DFT results

When the reaction MoF5(g) + 13 SiHCl3(g) → MoSi2(s) + 27/4 SiCl4(g) + 4 SiCl3F(g) + 1/4 SiF4(g) + 13/2 H2(g) is calculated with RPBE//rev-vdW-DF2 (remark: this method missed its lab check, putting depositions too far uphill), the ΔE_elec of reaction is -5.48 eV, the Gibbs free energy of reaction at 200 °C and 1 bar partial pressure of each gas is -6.46 eV, the Gibbs free energy of reaction at 300 °C and 1 bar partial pressure of each gas is -6.62 eV and the Gibbs free energy of reaction at 400 °C and 1 bar partial pressure of each gas is -6.78 eV.
We ran rev-vdW-DF2 on the reaction ScCl3(g) + 7/2 Si2Cl6(g) → ScSi(s) + 6 SiCl4(g) (remark: this method missed its lab check, putting depositions too far uphill) and found that its ΔE_elec of reaction is 0.06 eV, its Gibbs free energy of reaction at 200 °C and 1 bar partial pressure of each gas is -0.46 eV, its Gibbs free energy of reaction at 300 °C and 1 bar partial pressure of each gas is -0.54 eV and its Gibbs free energy of reaction at 400 °C and 1 bar partial pressure of each gas is -0.62 eV.
When the reaction 2 Co(s) + SiH(CH3)3(g) → Co2Si(s) + 1/2 C(s) + 5/2 CH4(g) is calculated with rev-vdW-DF2 (remark: not checked against measurements), the ΔE_elec of reaction is -1.73 eV, the Gibbs free energy of reaction at 200 °C and 1 bar partial pressure of each gas is -2.44 eV, the Gibbs free energy of reaction at 300 °C and 1 bar partial pressure of each gas is -2.58 eV and the Gibbs free energy of reaction at 400 °C and 1 bar partial pressure of each gas is -2.73 eV.
We ran optB88-vdW//rev-vdW-DF2 on the reaction 5 TaI5(g) + 3 N2H4(g) → Ta5N6(s) + 6 H2(g) + 25/2 I2(g) (remark: this method missed its lab check, putting depositions too far uphill) and found that its ΔE_elec of reaction is 2.68 eV, its Gibbs free energy of reaction at 200 °C and 1 bar partial pressure of each gas is -4.52 eV, its Gibbs free energy of reaction at 300 °C and 1 bar partial pressure of each gas is -5.66 eV and its Gibbs free energy of reaction at 400 °C and 1 bar partial pressure of each gas is -6.80 eV.
We ran RPBE//rev-vdW-DF2 on the reaction Ni(EtCp)2(g) + Al(CH3)3(g) + 1/2 H2(g) → NiAl(s) + 2 cyclo[C(CHCH3)CHCHCHCH](g) + 3 CH4(g) (remark: this method missed its lab check, putting depositions too far uphill) and found that its ΔE_elec of reaction is -2.32 eV, its Gibbs free energy of reaction at 200 °C and 1 bar partial pressure of each gas is -3.76 eV, its Gibbs free energy of reaction at 300 °C and 1 bar partial pressure of each gas is -4.05 eV and its Gibbs free energy of reaction at 400 °C and 1 bar partial pressure of each gas is -4.33 eV.
We ran optB88-vdW//rev-vdW-DF2 on the reaction 2 Ni(iPr-dad)2(g) + 1/2 Si2Cl6(g) → Ni2Si(s) + 4 CH3CN(g) + 6 C2H4(g) + 4 C2H2(g) + 4 HCN(g) + 13/2 H2(g) + 3 HCl(g) (iPr-dad: 1,4-diisopropyl-1,4-diazabutadiene) (remark: this method missed its lab check, putting depositions too far uphill) and found that its ΔE_elec of reaction is 27.25 eV, its Gibbs free energy of reaction at 200 °C and 1 bar partial pressure of each gas is 5.26 eV, its Gibbs free energy of reaction at 300 °C and 1 bar partial pressure of each gas is 1.36 eV and its Gibbs free energy of reaction at 400 °C and 1 bar partial pressure of each gas is -2.54 eV.
We ran RPBE//rev-vdW-DF2 on the reaction Ni(Me-amd)2(g) + 15/2 O2(g) → Ni(s) + 4 CO2(g) + 4 HCN(g) + 7 H2O(g) (Me-amd: N,N'-dimethylacetamidinate) (remark: this method missed its lab check, putting depositions too far uphill) and found that its ΔE_elec of reaction is -26.63 eV, its Gibbs free energy of reaction at 200 °C and 1 bar partial pressure of each gas is -31.37 eV, its Gibbs free energy of reaction at 300 °C and 1 bar partial pressure of each gas is -32.30 eV and its Gibbs free energy of reaction at 400 °C and 1 bar partial pressure of each gas is -33.23 eV.
When the reaction MoH2Cp2(g) + 6 O3(g) → Mo(s) + 8 CO2(g) + 2 CO(g) + 6 H2(g) is calculated with optB88-vdW//rev-vdW-DF2 (remark: this method missed its lab check, putting depositions too far uphill), the ΔE_elec of reaction is -42.65 eV, the Gibbs free energy of reaction at 200 °C and 1 bar partial pressure of each gas is -49.04 eV, the Gibbs free energy of reaction at 300 °C and 1 bar partial pressure of each gas is -50.22 eV and the Gibbs free energy of reaction at 400 °C and 1 bar partial pressure of each gas is -51.41 eV.
When the reaction TiI4(g) + 1/2 H2(g) + NH3(g) → TiN(s) + 4 HI(g) is calculated with RPBE//rev-vdW-DF2 (remark: this method missed its lab check, putting depositions too far uphill), the ΔE_elec of reaction is 2.14 eV, the Gibbs free energy of reaction at 200 °C and 1 bar partial pressure of each gas is 0.91 eV, the Gibbs free energy of reaction at 300 °C and 1 bar partial pressure of each gas is 0.74 eV and the Gibbs free energy of reaction at 400 °C and 1 bar partial pressure of each gas is 0.56 eV.
We ran r2SCAN+rVV10//rev-vdW-DF2 on the reaction Ti(CH3)2Cp2(g) + 1/2 Si2Cl6(g) + 11/2 H2(g) → TiSi(s) + 6 C2H4(g) + 3 HCl(g) (remark: this method missed its lab check, putting depositions too far uphill) and found that its ΔE_elec of reaction is 3.58 eV, its Gibbs free energy of reaction at 200 °C and 1 bar partial pressure of each gas is 1.85 eV, its Gibbs free energy of reaction at 300 °C and 1 bar partial pressure of each gas is 1.40 eV and its Gibbs free energy of reaction at 400 °C and 1 bar partial pressure of each gas is 0.97 eV.
We ran optB88-vdW//rev-vdW-DF2 on the reaction Cu(hfac)(cod)(g) + 1/2 chd(g) → Cu(s) + Hhfac(g) + cod(g) + 1/2 C6H6(g) (Hhfac: hexafluoroacetylacetone (enol), chd: 1,3-cyclohexadiene, cod: 1,5-cyclooctadiene, hfac: hexafluoroacetylacetonate) (remark: this method missed its lab check, putting depositions too far uphill) and found that its ΔE_elec of reaction is -0.01 eV, its Gibbs free energy of reaction at 200 °C and 1 bar partial pressure of each gas is -0.85 eV, its Gibbs free energy of reaction at 300 °C and 1 bar partial pressure of each gas is -1.01 eV and its Gibbs free energy of reaction at 400 °C and 1 bar partial pressure of each gas is -1.17 eV.
When the reaction 2 Co(iPr-amd)2(g) + SiH2I2(g) → Co2Si(s) + 2 HiPr-amd(g) + 2 CH3CH(CH3)NCCH2(g) + 2 CH3CN(g) + C2H4(g) + 2 H2(g) + 2 HI(g) (HiPr-amd: N,N'-diisopropylacetamidine, iPr-amd: N,N'-diisopropylacetamidinate) is calculated with rev-vdW-DF2 (remark: this method missed its lab check, putting depositions too far uphill), the ΔE_elec of reaction is 4.14 eV, the Gibbs free energy of reaction at 200 °C and 1 bar partial pressure of each gas is -2.98 eV, the Gibbs free energy of reaction at 300 °C and 1 bar partial pressure of each gas is -4.26 eV and the Gibbs free energy of reaction at 400 °C and 1 bar partial pressure of each gas is -5.54 eV.
We ran optB88-vdW//rev-vdW-DF2 on the reaction Zr(N(CH3)2)4(g) + 7 AlH3(N(CH3)3)(g) → ZrAl3(s) + 4 AlH2(N(CH3)2)(g) + 7 N(CH3)3(g) + 13/2 H2(g) (remark: this method missed its lab check, putting depositions too far uphill) and found that its ΔE_elec of reaction is 2.69 eV, its Gibbs free energy of reaction at 200 °C and 1 bar partial pressure of each gas is -3.44 eV, its Gibbs free energy of reaction at 300 °C and 1 bar partial pressure of each gas is -4.61 eV and its Gibbs free energy of reaction at 400 °C and 1 bar partial pressure of each gas is -5.79 eV.
When the reaction Ni(CH2CHCH2)2(g) + 2 SiH2I2(g) → NiSi(s) + SiI4(g) + 2 C2H4(g) + C2H2(g) + 2 H2(g) is calculated with RPBE//rev-vdW-DF2 (remark: this method missed its lab check, putting depositions too far uphill), the ΔE_elec of reaction is 0.82 eV, the Gibbs free energy of reaction at 200 °C and 1 bar partial pressure of each gas is -1.17 eV, the Gibbs free energy of reaction at 300 °C and 1 bar partial pressure of each gas is -1.55 eV and the Gibbs free energy of reaction at 400 °C and 1 bar partial pressure of each gas is -1.92 eV.
When the reaction Ir(hfac)(CO)2(g) + 10 H2O(g) → Ir(s) + 7 CO2(g) + 15/2 H2(g) + 6 HF(g) (hfac: hexafluoroacetylacetonate) is calculated with optB88-vdW//rev-vdW-DF2 (remark: this method missed its lab check, putting depositions too far uphill), the ΔE_elec of reaction is -0.51 eV, the Gibbs free energy of reaction at 200 °C and 1 bar partial pressure of each gas is -7.64 eV, the Gibbs free energy of reaction at 300 °C and 1 bar partial pressure of each gas is -8.80 eV and the Gibbs free energy of reaction at 400 °C and 1 bar partial pressure of each gas is -9.98 eV.
When the reaction 2 Ni(CH2CHCH2)Cp(g) + 7 Al(CH3)3(g) + 17/2 H2(g) → Ni2Al3(s) + 2 Al(CH2CHCH2)(CH3)2(g) + 2 AlCp(g) + 17 CH4(g) is calculated with RPBE//rev-vdW-DF2 (remark: this method missed its lab check, putting depositions too far uphill), the ΔE_elec of reaction is -14.46 eV, the Gibbs free energy of reaction at 200 °C and 1 bar partial pressure of each gas is -13.56 eV, the Gibbs free energy of reaction at 300 °C and 1 bar partial pressure of each gas is -13.66 eV and the Gibbs free energy of reaction at 400 °C and 1 bar partial pressure of each gas is -13.71 eV.
We ran rev-vdW-DF2 on the reaction Cu(P(CH3)3)(acac)(g) + 2 [AlH(CH3)2]2(g) → CuAl(s) + Al(acac)(CH3)2(g) + 2 Al(CH3)3(g) + P(CH3)3(g) + 2 H2(g) (acac: acetylacetonate) (remark: this method missed its lab check, putting depositions too far uphill) and found that its ΔE_elec of reaction is -1.48 eV, its Gibbs free energy of reaction at 200 °C and 1 bar partial pressure of each gas is -3.51 eV, its Gibbs free energy of reaction at 300 °C and 1 bar partial pressure of each gas is -3.89 eV and its Gibbs free energy of reaction at 400 °C and 1 bar partial pressure of each gas is -4.28 eV.
When the reaction Ru(CH2CHCHCH2)(PhEt)(g) + 4 CH3CH2OH(g) → Ru(s) + 4 CH3CHO(g) + 6 C2H4(g) (PhEt: ethylbenzene) is calculated with rev-vdW-DF2 (remark: this method missed its lab check, putting depositions too far uphill), the ΔE_elec of reaction is 4.57 eV, the Gibbs free energy of reaction at 200 °C and 1 bar partial pressure of each gas is -0.24 eV, the Gibbs free energy of reaction at 300 °C and 1 bar partial pressure of each gas is -1.10 eV and the Gibbs free energy of reaction at 400 °C and 1 bar partial pressure of each gas is -1.96 eV.
When the reaction 3/2 Mo2N(s) + MoCl5(g) → 5/2 MoCl2(s) + 3/2 MoN(s) is calculated with optB88-vdW//rev-vdW-DF2 (remark: this method missed its lab check, putting depositions too far uphill), the ΔE_elec of reaction is -3.38 eV, the Gibbs free energy of reaction at 200 °C and 1 bar partial pressure of each gas is -2.05 eV, the Gibbs free energy of reaction at 300 °C and 1 bar partial pressure of each gas is -1.80 eV and the Gibbs free energy of reaction at 400 °C and 1 bar partial pressure of each gas is -1.54 eV.
When the reaction Ru(EtCp)2(g) + 1/2 [Al(N(CH3)2)3]2(g) → RuAl(s) + 2 cyclo[C(CHCH3)CHCHCHCH](g) + 3 CH3NCH2(g) + 5/2 H2(g) is calculated with RPBE//rev-vdW-DF2 (remark: this method missed its lab check, putting depositions too far uphill), the ΔE_elec of reaction is 4.73 eV, the Gibbs free energy of reaction at 200 °C and 1 bar partial pressure of each gas is -0.75 eV, the Gibbs free energy of reaction at 300 °C and 1 bar partial pressure of each gas is -1.71 eV and the Gibbs free energy of reaction at 400 °C and 1 bar partial pressure of each gas is -2.68 eV.
When the reaction 86/5 CuAl(s) + [Cu(Me-amd)]2(g) → 32/15 Cu9Al4(s) + 7/6 Al4C3(s) + 4 AlN(s) + 9/2 CH4(g) (Me-amd: N,N'-dimethylacetamidinate) is calculated with optB88-vdW//rev-vdW-DF2 (remark: this method missed its lab check, putting depositions too far uphill), the ΔE_elec of reaction is -17.01 eV, the Gibbs free energy of reaction at 200 °C and 1 bar partial pressure of each gas is -19.07 eV, the Gibbs free energy of reaction at 300 °C and 1 bar partial pressure of each gas is -19.39 eV and the Gibbs free energy of reaction at 400 °C and 1 bar partial pressure of each gas is -19.72 eV.
When the reaction 5 Ti(N(CH3)2)2Cl2(g) + 3 SiCl4(g) + 6 H2(g) → Ti5Si3(s) + 10 CH3NCH2(g) + 22 HCl(g) is calculated with optB88-vdW//rev-vdW-DF2 (remark: this method missed its lab check, putting depositions too far uphill), the ΔE_elec of reaction is 35.28 eV, the Gibbs free energy of reaction at 200 °C and 1 bar partial pressure of each gas is 21.27 eV, the Gibbs free energy of reaction at 300 °C and 1 bar partial pressure of each gas is 18.71 eV and the Gibbs free energy of reaction at 400 °C and 1 bar partial pressure of each gas is 16.15 eV.
When the reaction 5 Sc(N(CH3)2)3(g) + 9/2 SiCl4(g) → Sc5Si3(s) + 11 CH3NCH2(g) + 3/2 SiCl2(g) + 4 HCN(g) + 4 CH4(g) + 15 HCl(g) is calculated with r2SCAN+rVV10//rev-vdW-DF2 (remark: this method missed its lab check, putting depositions too far uphill), the ΔE_elec of reaction is 33.05 eV, the Gibbs free energy of reaction at 200 °C and 1 bar partial pressure of each gas is 12.24 eV, the Gibbs free energy of reaction at 300 °C and 1 bar partial pressure of each gas is 8.47 eV and the Gibbs free energy of reaction at 400 °C and 1 bar partial pressure of each gas is 4.70 eV.
When the reaction ZrCl4(g) + 4 SiH2I2(g) → ZrSi2(s) + 2 SiCl2(g) + 4 H2(g) + 8 I(g) is calculated with optB88-vdW//rev-vdW-DF2 (remark: this method missed its lab check, putting depositions too far uphill), the ΔE_elec of reaction is 17.24 eV, the Gibbs free energy of reaction at 200 °C and 1 bar partial pressure of each gas is 12.60 eV, the Gibbs free energy of reaction at 300 °C and 1 bar partial pressure of each gas is 11.66 eV and the Gibbs free energy of reaction at 400 °C and 1 bar partial pressure of each gas is 10.73 eV.
We ran RPBE//rev-vdW-DF2 on the reaction Ni(CH2CHCH2)Cp(g) + 3 SiH4(g) → NiSi2(s) + CpH(g) + SiH3CH2CHCH2(g) + 4 H2(g) (remark: this method missed its lab check, putting depositions too far uphill) and found that its ΔE_elec of reaction is -1.72 eV, its Gibbs free energy of reaction at 200 °C and 1 bar partial pressure of each gas is -2.82 eV, its Gibbs free energy of reaction at 300 °C and 1 bar partial pressure of each gas is -3.05 eV and its Gibbs free energy of reaction at 400 °C and 1 bar partial pressure of each gas is -3.28 eV.
When the reaction 2/3 ScSi(s) + SiH2I2(g) → 2/3 ScI3(s) + 5/3 Si(s) + H2(g) is calculated with rev-vdW-DF2 (remark: not checked against measurements), the ΔE_elec of reaction is -1.97 eV, the Gibbs free energy of reaction at 200 °C and 1 bar partial pressure of each gas is -1.68 eV, the Gibbs free energy of reaction at 300 °C and 1 bar partial pressure of each gas is -1.62 eV and the Gibbs free energy of reaction at 400 °C and 1 bar partial pressure of each gas is -1.57 eV.
When the reaction Co(iPr-amd)2(g) + Si2Cl6(g) → CoSi2(s) + 6 C2H4(g) + 4 HCN(g) + 6 HCl(g) (iPr-amd: N,N'-diisopropylacetamidinate) is calculated with rev-vdW-DF2 (remark: this method missed its lab check, putting depositions too far uphill), the ΔE_elec of reaction is 14.66 eV, the Gibbs free energy of reaction at 200 °C and 1 bar partial pressure of each gas is 2.83 eV, the Gibbs free energy of reaction at 300 °C and 1 bar partial pressure of each gas is 0.69 eV and the Gibbs free energy of reaction at 400 °C and 1 bar partial pressure of each gas is -1.45 eV.
When the reaction Cu(acac)2(g) → Cu(s) + 9/2 C(s) + 2 CO2(g) + 7/2 CH4(g) (acac: acetylacetonate) is calculated with r2SCAN+rVV10//rev-vdW-DF2 (remark: this method missed its lab check, putting depositions too far uphill), the ΔE_elec of reaction is -3.21 eV, the Gibbs free energy of reaction at 200 °C and 1 bar partial pressure of each gas is -6.17 eV, the Gibbs free energy of reaction at 300 °C and 1 bar partial pressure of each gas is -6.73 eV and the Gibbs free energy of reaction at 400 °C and 1 bar partial pressure of each gas is -7.27 eV.
We ran RPBE//rev-vdW-DF2 on the tungsten film growth reaction WCl6(g) + 6 HI(g) → W(s) + 3 I2(g) + 6 HCl(g) (remark: this method missed its lab check, putting depositions too far uphill) and found that its ΔE_elec of reaction is 0.97 eV, its Gibbs free energy of reaction at 200 °C and 1 bar partial pressure of each gas is -0.24 eV, its Gibbs free energy of reaction at 300 °C and 1 bar partial pressure of each gas is -0.51 eV and its Gibbs free energy of reaction at 400 °C and 1 bar partial pressure of each gas is -0.78 eV.
When the reaction CoCp2(g) → Co(s) + 5/3 C6H6(g) is calculated with RPBE//rev-vdW-DF2 (remark: this method missed its lab check, putting depositions too far uphill), the ΔE_elec of reaction is -1.89 eV, the Gibbs free energy of reaction at 200 °C and 1 bar partial pressure of each gas is -2.16 eV, the Gibbs free energy of reaction at 300 °C and 1 bar partial pressure of each gas is -2.22 eV and the Gibbs free energy of reaction at 400 °C and 1 bar partial pressure of each gas is -2.28 eV.
When the reaction Mo2N(s) + MoBr4(g) → 2 MoBr2(s) + MoN(s) is calculated with rev-vdW-DF2 (remark: this method missed its lab check, putting depositions too far uphill), the ΔE_elec of reaction is -2.63 eV, the Gibbs free energy of reaction at 200 °C and 1 bar partial pressure of each gas is -1.35 eV, the Gibbs free energy of reaction at 300 °C and 1 bar partial pressure of each gas is -1.10 eV and the Gibbs free energy of reaction at 400 °C and 1 bar partial pressure of each gas is -0.85 eV.
When the reaction Pt(CH3)2(cod)(g) + 10 HCOOH(g) → Pt(s) + 20 CO(g) + 19 H2(g) (cod: 1,5-cyclooctadiene) is calculated with r2SCAN+rVV10//rev-vdW-DF2 (remark: this method missed its lab check, putting depositions too far uphill), the ΔE_elec of reaction is 27.84 eV, the Gibbs free energy of reaction at 200 °C and 1 bar partial pressure of each gas is 4.61 eV, the Gibbs free energy of reaction at 300 °C and 1 bar partial pressure of each gas is 0.76 eV and the Gibbs free energy of reaction at 400 °C and 1 bar partial pressure of each gas is -3.12 eV.